crystal; symmetry; system; functional; density of states within about 0.4 eV of the Fermi level [states/eV per atom]
trigonal Ta₂Mo₃CrC₆; P3m1; -; HISS; 0.315
hexagonal La₅Pb₃S; P6₃/mcm; neutral Sᵢ center, 36-atom supercell; r²SCAN; 0.572
Nb₂CuC MAX phase; -; Mo_Nb center, 1/16 substitution; r2SCAN+SOC; 0.608
hcp titanium; -; -; LAK; 1.079